Calculations on In2TiBr6 [Fm-3m] with r²SCAN+rVV10 yield a ΔHf of -1.09 eV per atom.
Calculations on orthorhombic BOsTi [Cmcm] with PBE yield a computed band gap of 0.00 eV.
Calculations on orthorhombic FeSe3TeZn3 [Pmm2] with r2SCAN yield a ΔHf of -0.61 eV per atom.
Calculations on HfTiB4 [P6/mmm] with r2SCAN yield a net spin moment of 0.00 Bohr magnetons per atom.
Calculations on rhombohedral F6KTl3 [R-3] with HSE06 yield a net spin moment of 0.00 Bohr magnetons per atom.
With r2SCAN, we obtain for V7O3 [C2/m] (no spin) a bulk modulus of 241 GPa.
Calculations on triclinic CuCdCl4·4H2O [P-1] with r²SCAN+rVV10 yield a computed band gap of 1.49 eV.
With r2SCAN, we obtain for Ra2LaOsO6 [P63mc] a V/N of 17.8 A^3/atom.